Calculated properties

Calculations on an Ir_i center in 4H-SiC (4H polytype, charge 0, spin 1/2, about C1 symmetry, nucleus: Si with 4 C at 1.77 to 1.89 Å, 1.77 Å from the atom with the most spin) with hybrid DFT (HSE06) (remark: the isotropic part lacks core polarization) yield a principal ²⁹Si hyperfine value (smallest in size) of -18.2 MHz, a principal ²⁹Si hyperfine value (middle in size) of -19.6 MHz and a principal ²⁹Si hyperfine value (largest in size) of -27.6 MHz. Calculations on Bi on Si's site next to C on Si's site in diamond cubic Si [Fd-3m] (charge 0, spin 1/2, about C3v symmetry, nucleus: Si with 3 Si at 2.33 to 2.34 Å and 1 Bi at 2.65 Å, 4.42 Å from the atom with the most spin, mean of 3 alike) with hybrid DFT (HSE06) (remark: the isotropic part lacks core polarization) yield a principal ²⁹Si hyperfine value (smallest in size) of -14.3 MHz, a principal ²⁹Si hyperfine value (middle in size) of -14.9 MHz and a principal ²⁹Si hyperfine value (largest in size) of -40.0 MHz.